{"formula": "AsPO4", "sg": "Pnma", "xc": "r2SCAN+SOC", "spin-orbit-induced spin splitting in the valence band [meV]": 0.00, "valence-band spin-splitting strength α_v [eV Å]": 0.00, "conduction-band spin splitting Δ_c [meV]": 0.00, "SOC-induced spin-splitting parameter α (conduction band) [eV Å]": 0.00}
{"formula": "metamunirite (sodium vanadium trioxide)", "xc": "r2SCAN+SOC", "spin-orbit-induced spin splitting in the valence band [meV]": 0.00, "valence-band spin-splitting strength α_v [eV Å]": 0.00, "conduction-band spin splitting Δ_c [meV]": 0.00, "SOC-induced spin-splitting parameter α (conduction band) [eV Å]": 0.00}